{"compound": "low-density non-crystalline InGaZnO4 (mass density 4.75 g/cm³)", "system": "Ga atom (bonded to 5 O; 3.44 Å from the defect) at an O vacancy (charge +2; the missing O was bonded to 1 In, 1 Ga and 2 Zn; nearest metals Zn at 2.0 Å, Ga at 2.1 Å, Zn at 2.1 Å, In at 2.9 Å and Zn at 3.1 Å)", "method": "DFT-r2SCAN", "remark": "such values missed their lab check; a learned potential made the glass", "quadrupole coupling C_Q of ⁷¹Ga [MHz]": 18.0, "field-gradient asymmetry η": 0.24}
{"compound": "In-Ga-Zn oxide (amorphous, 1:3:6 metal atomic ratio)", "system": "Ga atom (bonded to 4 O; 2.49 Å from the defect) at an O vacancy (charge +2; the missing O was bonded to 1 Ga and 3 Zn; nearest metals Zn at 2.1 Å, Zn at 2.4 Å, Ga at 2.5 Å, Ga at 2.9 Å and Zn at 3.2 Å)", "method": "HSE06 on r2SCAN geometries", "remark": "such values missed their lab check; a learned potential made the glass; the structure isn't a minimum in HSE06; includes a lasting rearrangement of the glass; the sign means little, as η is near 1", "quadrupole coupling C_Q of ⁷¹Ga [MHz]": -9.8}
{"compound": "amorphous gallium-zinc oxide (1:1 Ga:Zn)", "system": "Ga atom (bonded to 4 O; 3.92 Å from the defect) at an O vacancy (charge +2; the missing O was bonded to 1 Ga and 2 Zn; nearest metals Ga at 1.8 Å, Zn at 2.1 Å, Zn at 2.2 Å, Ga at 3.2 Å and Zn at 3.5 Å)", "method": "DFT-r2SCAN", "remark": "such values missed their lab check; a learned potential made the glass", "quadrupole coupling C_Q of ⁷¹Ga [MHz]": 14.8, "field-gradient asymmetry η": 0.70}
{"compound": "In-Ga-Zn oxide (amorphous, 1:3:2 metal atomic ratio)", "system": "Ga atom (bonded to 4 O; 3.50 Å from the defect) at an O vacancy (charge +2; the missing O was bonded to 1 In and 2 Ga; nearest metals Ga at 2.2 Å, In at 2.6 Å, Ga at 3.0 Å, Zn at 3.4 Å and In at 3.5 Å)", "method": "HSE06 on r2SCAN geometries", "remark": "such values missed their lab check; a learned potential made the glass; includes a lasting rearrangement of the glass", "quadrupole coupling C_Q of ⁷¹Ga [MHz]": 15.6}